{"compound": "pristine Mo(110) slab", "system": "band of the C-H stretch of CH3 bonded to three Mo (the highest in wavenumber of 3 such; one mode per cell) at the reacting site after the step InMe3 → InMe2* + Me*, simulation cell of 1.1 nm²", "method": "rev-vdW-DF2", "remark": "not checked against measurements; the product may have lower forms", "IR intensity per cell with the field normal to the surface [km/mol]": 0.3}
{"compound": "pristine Ru(0001) slab", "system": "band of the symmetric Ru-F stretch of F bonded to three Ru (2 modes per cell) at the reacting site before the step WF4* → WF3* + F* (earlier: WF6 dissociates at its bond to F, then the fragment gives F to the face), simulation cell of 1.0 nm²", "method": "rev-vdW-DF2", "remark": "not checked against measurements", "IR intensity per cell with the field normal to the surface [km/mol]": 8.7}
{"compound": "aminated monoclinic HfO2(001) with 3.8 bridging NH2 and 3.8 bridging OH per nm²", "system": "band of the bend of OH bonded to two Hf (the lower in wavenumber of 2 such; one mode per cell) at the reacting site before the step N-H* + SiMe3(NMe2) → N-SiMe3* + HNMe2, simulation cell of 1.1 nm²", "method": "r²SCAN+rVV10", "remark": "not checked against measurements", "IR intensity per cell with the field normal to the surface [km/mol]": 13}
{"compound": "2×1-reconstructed (100) face of silicon with one hydrogen atom chemisorbed on every dimer atom", "system": "band of the symmetric Si-Cl stretch of Cl bonded to Si (mixed with the Si-Si stretch of Si bonded to three Cl and Si; motion of the slab's own bonds; one mode per cell) at the reacting site after the step Si-H* + SiCl4 → Si-SiCl3* + HCl, simulation cell of 1.2 nm²", "method": "r²SCAN+rVV10", "remark": "not checked against measurements; the product may have lower forms; less sure, as it couples to atoms that were held", "IR intensity per cell with the field normal to the surface [km/mol]": 8.1}